DFT results

Compound	Space group	System	Method	Remark	Smallest-magnitude principal value of the ²⁹Si hyperfine tensor [MHz]	Median-magnitude eigenvalue of A(²⁹Si) [MHz]	²⁹Si A-tensor eigenvalue of greatest magnitude [MHz]
diamond cubic Si	Fd-3m	Sn on Si's site next to interstitial H, charge 0, spin 1/2, about C3v symmetry, nucleus: Si with 4 Si at 2.35 to 2.36 Å, 3.95 Å from the atom with the most spin, mean of 3 alike	HSE06	this charge is never the stable one; sensitive to the k-mesh; the isotropic part lacks core polarization	-7.72	-8.29	-17.4